Sc on Hf's site near the interface of amorphous HfO2 on amorphous InGaZn4O7, 0.7 Å into the amorphous HfO2 from interface 1, at a site bonded to 5 O by HSE06 (remark: one site in one model) -> total spin magnetic moment (q = 0) 1 μ_B, shortest bond length of the Sc atom, to O, charge state 0 1.982 Å, IAO charge of the Sc atom, charge state 0 1.33 e, maximum Hirshfeld spin moment on a single atom (O), charge state 0 0.64 μ_B
Pd_3 cluster on the bare buckled-dimer Ge(100) surface in its p(2×2) cell, lowest-energy structure found, surface reactions included by PBEsol (remark: the same calculation in r2SCAN+rVV10 missed its lab check; an atom lies within the surface; the lowest form lies wholly beneath the top layer; it reacts with the surface, and a lower structure may well be missing) -> binding energy per atom relative to isolated adatoms (positive = bound) -0.10 eV, ΔE per atom relative to bulk metal -0.21 eV, per-atom atomisation energy of the adsorbed cluster into gas-phase atoms, leaving the clean slab 4.66 eV
monoclinic Ga$_{2}$O$_{3}$, Zr$_{\mathrm{Ga}}$–Li$_{\mathrm{Ga}}$ complex, charge 0, spin 1/2, on the Ga site with 4 O at a mean 1.84 Å and the Ga site with 6 O at a mean 2.00 Å, about C1 symmetry, nucleus: Ga with 4 O at 1.83 to 1.86 Å, 3.28 Å from the atom with the most spin by HSE06 (remark: the isotropic part lacks core polarization) -> ⁶⁹Ga isotropic hyperfine coupling -16.4 MHz, Ga-69 dipolar hyperfine constant A$_{dip}$ (A∥ = A$_{iso}$ + 2A_dip) 0.52 MHz
monoclinic HfO$_{2}$, space group P21/c, with Ca on 3.12% and Mo on 3.12% of cation sites, fully relaxed, single Hf$_{30}$CaMoO$_{64}$ SQS by HSE06 on r2SCAN+rVV10 geometries (remark: not checked against measurements) -> energy difference from the polar Pca2_1 phase, E − E(Pca2_1) -60.9 meV per formula unit
second transition state in the aqueous cleavage of the Ta-N bond of TaO(OH)2-NHTaO(OH)2 (a cluster model of the oxidised surface of a nitride of Ta) by HF2⁻, 3 further explicit waters, etchant at 1 mol/L, a path on which the metal first binds the new group; at this point: Ta-F forms and H transfer by B3LYP-D4/C-PCM -> length of the Ta–N bond to the leaving group 2.199 Å, imaginary frequency (absolute value) 104 cm^-1, incipient Ta–F bond length 3.225 Å, angle θ between the incipient bond and the bond to the leaving group (LG) 91 degrees
3C-SiC [F-43m], W on Si's site, 3C polytype, charge 0, spin 1, about Td symmetry, nucleus: C with 4 Si at 1.88 to 1.89 Å, 4.78 Å from the atom with the most spin, mean of 12 alike by r2SCAN on HSE06 geometries -> site spin magnetisation (Voronoi-cell integration) 0.005 electrons
In-Ga-Zn oxide (amorphous, 3:1:1 metal atomic ratio), O atom (neighbours Ga at 1.85 Å (which has 5 O), Ga at 1.95 Å (6 O), In at 2.16 Å (5 O)), quenched structure 8, no defects, broadening of 1 eV, energy axis shifted so the ZnO peak matches experiment by r2SCAN with a full core hole (remark: not checked against measurements; a learned potential made the glass) -> O K-edge XANES peak height (absolute cross section, peak 1 of 4) 1.01 Mb, O K-edge XAS peak cross-section (peak 2 of 4) 0.76 Mb, O K-edge absorption cross section at the 3rd of 4 peaks 0.62 Mb, O K-edge XAS intensity at the top of peak 4 of 4 (as a cross section) 0.65 Mb
hydrogenated amorphous silicon carbide (SiC:H) with 42% H (modelled as Si40C44H60), reaction Si-Si + CH3OH → Si-OCH3 + H-Si of one molecule with one Si-Si bond, mean over 3 typical bonds by r2SCAN on r2SCAN+rVV10 geometries (remark: barely checked against measurements; the glass is a bond-switching model; probably about 0.2 eV too low, to judge by coupled cluster on molecules; many such bonds gave no path) -> reaction barrier measured from the free molecule and the empty glass 3.15 eV, activation barrier ΔE‡ referenced to the molecule's most stable precursor state at the bond 1.64 eV
bare GaAs(110), N atom (bonded to 3 H, and to Ga of the surface) of intact adsorbed NH3, coverage 0.74 per nm² by HSE06 ΔSCF on r2SCAN+rVV10 geometries (remark: not checked against measurements) -> N 1s core-level shift with respect to N bound to 3 H atoms in gaseous NH$_{3}$ -0.12 eV
solid Sr(C13H25N2)2 (C13H25N2 has SMILES CC(=CC(C)=NC(C)(C)C)[N-]C(C)(C)C), molecular solid crystallizing in P21/c, primitive cell containing 4 formula units by r2SCAN+rVV10//rev-vdW-DF2 (remark: the same calculation in rev-vdW-DF2 missed its lab check on differences between like compounds) -> energy of sublimation in the static-lattice approximation 154.1 kJ/mol, sublimation enthalpy at 298 K from the static energy with a −2RT correction 149.2 kJ/mol
yttrium-doped rocksalt Zn$_{0.67}$Mg$_{0.33}$O, dopant site fraction 12.5%, compensating cation-vacancy site fraction 6.25%, fully relaxed, single Zn$_{23}$Mg$_{16}$Y$_{6}$O$_{48}$ SQS by r2SCAN+rVV10 -> Bader charge of Zn (average) 1.31 e, Bader charge of Mg (average) 1.75 e, Bader charge of Y (average) 2.17 e, Bader charge of O (average) -1.48 e
layered hexagonal (held flat) AlN with Ca on 8.33% of the cation sites and Hf on 8.33% of the cation sites, clamped to the wurtzite phase's (0001) plane at 0% biaxial strain, one quasi-random Al40Ca4Hf4N48 cell by r²SCAN (remark: the same calculation in HSE06 missed its lab check) -> calculated electronic band gap (counting any defect levels) 2.23 eV
diffusion of the interstitial N along the Σ9 (221)[1-10] symmetric tilt grain boundary in CsCl-type NiAl by PBEsol (remark: not checked against measurements) -> migration energy along [1$\bar{1}$0] 0.69 eV, migration energy along [11$\bar{4}$] 1.45 eV, lowest-direction migration energy relative to bulk 0.18 eV, migration barrier in the easiest direction minus the bulk's, plus the segregation energy -1.10 eV
rhombohedral BaO$_{3}$Ti, Ni$_{\mathrm{i}}$ by DD-RSH-CAM (remark: a lower state may be missing; a further charge may be stable; this method missed its lab check) -> most positive stable charge state 4 e, lowest stable charge state 0.00 e
InGaZnO$_{4}$ (amorphous, surface OH: 6.9 nm⁻²), band of the bend of OH bonded to Ga (2 modes per cell) at the reacting site before the step O-H* + O-SiH2(NHtBu)* → (O)2SiH2* + tBuNH2 (earlier: SiH2(NHtBu)2 binds at O-H and loses NHtBu as tBuNH2), cell area 1.2 nm² by r2SCAN+rVV10 (remark: not checked against measurements; one small patch, and a learned potential made the glass) -> integrated IR absorption intensity per cell, polarised along the surface normal 5.0 km/mol
Al$_{4}$AsSb$_{3}$ [P$\bar{4}$3m], P$_{\mathrm{Al}}$, ordered phase of the alloy by HSE06 (remark: spin-orbit coupling matters here, and is left out) -> (0/1+) CTL above the VBM 0.64 eV, donor ionization energy (0/1+) 0.78 eV
Mo(110) covered by half a monolayer of O in 3-fold hollow sites with (2×1) periodicity, band of the rock of NH2 bonded to Mo and N (mixed with the twist of NH2 bonded to Mo and N; bend of NH bonded to two Mo and N; one mode per cell) at the reacting site after the step N2H4 → NHNH2* + H* (N2H4 dissociates at a bond to H), cell area 1.1 nm² by PBEsol (remark: not checked against measurements; the product may have lower forms) -> integrated IR absorption intensity per cell, polarised along the surface normal 0.0 km/mol
a free-standing (210) film of 8 cation layers cut from antipolar orthorhombic (Pbca) ZrO2, indexed on a 10.1 × 5.3 × 5.1 Å cell, with 3 H2O taken up on each face per 74 Å² cell by PBEsol on r2SCAN+rVV10 geometries (remark: not checked against measurements; sensitive to the arrangement of H) -> absolute vacuum-level difference between the two surfaces 0.01 eV
Al$_{3}$Ti [I4/mmm], unsupported (101) film with a thickness of 2.88 nm, made, D022, 33 layers thick, both faces Al-terminated, termination plane 0.87 Å over the next Al layer, T = 300 K, conduction along [010] by PBEsol on rescaled r2SCAN geometries (remark: not checked against measurements) -> ballistic Landauer conductance per width 16.5 G₀/nm, ballistic Landauer conductance per cross-sectional area G/A 0.446 ×10¹⁵ S/m², ballistic conductance per area normalized to the bulk value 0.811, (σ/τ)/(σ/τ)_bulk at equal constant τ 0.677
MgO [Fm-3m], F on O's site next to F on O's site, charge +1, spin 1/2, about D2h symmetry, nucleus: O with 6 Mg at 2.09 to 2.12 Å, 3.64 Å from the atom with the most spin, mean of 8 alike by HSE06 (remark: this charge is never the stable one) -> Fermi contact hyperfine coupling a$_{iso}$ of ¹⁷O -15.0 MHz, electron–nuclear dipolar coupling constant T for ¹⁷O (A∥ = A$_{iso}$ + 2T) -0.32 MHz, site spin magnetisation (Voronoi-cell integration) 0.004 electrons, spin-up minus spin-down s occupation in the atom's PAW sphere 0.002 electrons, p-orbital spin population in the atom's PAW sphere 0.001 electrons
In-Ga-Zn oxide (amorphous, 4:1:1 metal atomic ratio), In atom (bonded to 6 O; 3.94 Å from the defect) at interstitial H (charge +1; as a hydroxyl; nearest metals Zn at 2.3 Å, Ga at 2.5 Å, In at 2.6 Å, In at 3.4 Å and In at 3.4 Å) by LAK on r2SCAN geometries (remark: such values missed their lab check, which had only other elements; a learned potential made the glass; includes a lasting rearrangement of the glass) -> QCC C_Q for In-115 -228 MHz
amorphous In-Ga mixed oxide with a molar In-to-Ga ratio of 2:1, In atom (with a share of the trapped electrons; neighbours O at 2.05, 2.13, 2.14 and 2.35 Å; nearest metal Ga at 3.27 Å; 1.92 Å from the defect) at an O vacancy (charge 0; the missing O was bonded to 2 In and 1 Ga; nearest metals In at 1.9 Å, In at 2.1 Å, Ga at 2.2 Å, In at 3.6 Å and In at 3.6 Å) by LAK ΔSCF on r2SCAN geometries (remark: not checked against measurements; a learned potential made the glass; it may ionize in a larger cell) -> In 3d chemical shift in binding energy, referenced to the average of all In sites in the defect-free film -0.88 eV
cubic O$_{3}$Y$_{2}$, V$_{\mathrm{Y}}$–N$_{\mathrm{O}}$ complex, charge +1, spin 1/2, on the Y site with 6 O at a mean 2.28 Å, about C1 symmetry, nucleus: Y with 6 O at 2.22 to 2.44 Å and 1 N at 2.94 Å, 2.94 Å from the atom with the most spin by DD-PBE0 on HSE06 geometries -> site spin magnetisation (Voronoi-cell integration) 0.006 electrons
glassy Hf$_{2}$Si$_{2}$O$_{5}$N$_{2}$, reaction Si-N + H2 → Si-H + H-N of one molecule with one Si-N bond, at one 1.68 Å bond picked for a low transition state, with the attacked Si bonded to 2 O and 2 N, and the leaving N to 2 Si and 1 Hf at angles of 121° and 128° to the bond, with the molecule beside it, before it reacts by r2SCAN+rVV10 (remark: a learned potential made the glass) -> distance between the attacked Si and the leaving N 1.68 Å, Si(attacked)–H(attacking, from the molecule) distance 2.87 Å, H(attacking)–H(transferred) distance 0.75 Å, internuclear distance r from the migrating H to the leaving-group N 2.38 Å
alpha-Al$_{2}$O$_{3}$ [R$\bar{3}$c], Pt$_{\mathrm{Al}}$, charge 0, spin 1/2, about C1 symmetry, nucleus: Pt with 6 O at 2.00 to 2.19 Å, part of the defect and with the most spin by DD-PBE0 on HSE06 geometries (remark: transition-metal guests' couplings missed their lab check; the orbital term is left out, and may be large) -> anisotropic ¹⁹⁵Pt hyperfine coupling constant b (A∥ = a + 2b) 267 MHz
In-Ga-Zn oxide (amorphous, 5:1:6 metal atomic ratio), In atom (neighbours O at 2.04, 2.05, 2.06 and 2.07 Å; nearest metal Zn at 3.10 Å; 4.34 Å from the defect) at an O vacancy with one H 2.7 Å away (charge 0; as H on metal; the missing O was bonded to 1 In and 3 Zn; the metals nearest to the vacant site are Zn at 1.9 Å, Zn at 2.0 Å, In at 2.2 Å, Zn at 2.2 Å and Zn at 3.1 Å) by r²SCAN (remark: not checked against measurements; a learned potential made the glass; it may ionize in a larger cell; this method's Ga and In couplings were 30 to 70% too small in two measured radicals; the isotropic part lacks core polarization; this form is never the stable one in HSE06) -> Fermi contact term for ¹¹⁵In 285 MHz, smallest-magnitude principal value of the ¹¹⁵In hyperfine tensor 281 MHz, principal value of A(¹¹⁵In) with the second-largest magnitude 282 MHz, principal value of A(¹¹⁵In) with the largest magnitude 291 MHz
interstitial H near the interface of orthorhombic Hf0.5Zr0.5O2(100) on amorphous Al2O3, 6.5 Å into the orthorhombic Hf0.5Zr0.5O2 from interface 1, bonded to 1 O at charge +1, bonded to 1 Hf + 1 Zr at charge -1, Fermi level at the VBM of orthorhombic Hf0.5Zr0.5O2, against H2 molecules by HSE06 (remark: one site in one model; its depth differs with its charge; not checked against measurements) -> E$_{f}$ (q = +1) -2.81 eV, E$_{f}$ (q = -1) 5.24 eV
reaction Ni(acac)2(g) + 23/2 O2(g) → Ni(s) + 10 CO2(g) + 7 H2O(g), acac: acetylacetonate by r2SCAN+rVV10//rev-vdW-DF2 (remark: this method missed its lab check, putting depositions too far uphill) -> reaction energy (electronic) -46.30 eV, reaction Gibbs energy at 200 °C with all gaseous species at partial pressures of 1 bar -48.94 eV, reaction Gibbs energy at 300 °C with all gaseous species at partial pressures of 1 bar -49.53 eV, reaction Gibbs energy at 400 °C with all gaseous species at partial pressures of 1 bar -50.11 eV
In-Ga-Zn oxide (amorphous, 10:1:1 metal atomic ratio), In atom (bonded to 5 O at 2.06 to 2.17 Å), non-defective cell, melt-quench realization 7 by r2SCAN with semicore states (remark: such values missed their lab check, which had only other elements; a learned potential made the glass) -> QCC C_Q for In-115 333 MHz
amorphous In-Ga-Zn oxide (In:Ga:Zn = 1:1:2), O atom (bonded to 1 In, 1 Ga and 2 Zn; 2.92 Å from the defect) at an O vacancy (charge +2; the missing O was bonded to 4 In; nearest metals In at 2.3 Å, In at 2.4 Å, In at 2.4 Å, Zn at 2.8 Å and In at 3.3 Å) by HSE06 on r2SCAN geometries (remark: such values missed their lab check; a learned potential made the glass; includes a lasting rearrangement of the glass) -> ¹⁷O quadrupolar coupling constant C_Q -3.54 MHz
Ga7AlAs8 [F-43m], interstitial K, an ordered alloy, in the growth that favours it most, with chemical potentials relative to the elements of -0.83 eV for K by r2SCAN with HSE06 band edges + a hydrogenic model with r2SCAN's band mass (remark: a lower state may be missing; not checked against measurements) -> defect formation energy ΔH$_{D}$,q (q = 0, E$_{F}$ = E$_{V}$) 3.98 eV
In-Ga-Zn oxide (amorphous, 2:1:3 metal atomic ratio), O atom (bonded to 1 In and 2 Ga; 1.85 Å from the defect) at an O vacancy (charge +2; the missing O was bonded to 2 Ga and 1 Zn; nearest metals Ga at 1.4 Å, Zn at 2.2 Å, Ga at 2.5 Å, Zn at 2.7 Å and Zn at 2.8 Å) by HSE06 on r2SCAN geometries (remark: such values missed their lab check; a learned potential made the glass; includes a lasting rearrangement of the glass) -> ¹⁷O quadrupolar coupling constant C_Q 5.24 MHz